DFT results

According to DFT (r2SCAN), WC (P-6m2) (WC-type structure, in tension along [10-10], other stresses relaxed) has a separation of the tungsten–carbon neighbours most extended by the load at 27.5% applied tensile strain of 2.676 Å.